Computed values

We ran r2SCAN+rVV10 on polar orthorhombic HfO2 (space group 29) with a cation-site Sn fraction of 6.25% (stress-free, one quasi-random Hf30Sn2O64 cell, uniform polarization reversal with oxygen crossing the cation planes, through Pbcm) (remark: this method missed its lab check; real films switch at far lower fields) and found that its intrinsic coercive field for forward switching, from the steepest slope of the energy path is 17.1 MV/cm and its E_c (intrinsic, max. path slope, backward) is 17.1 MV/cm. We ran r2SCAN on polar orthorhombic (Pca21) ZrO2 with Sn on 12.5% of the cation sites (stress-free, one quasi-random Zr28Sn4O64 cell, uniform polarization reversal with the polar and spacer layers swapping roles) (remark: the same calculation in r2SCAN+rVV10 missed its lab check; another path to the same state is lower; real films switch at far lower fields) and found that its intrinsic coercive field for forward switching, from the steepest slope of the energy path is 7.3 MV/cm and its E_c (intrinsic, max. path slope, backward) is 7.6 MV/cm.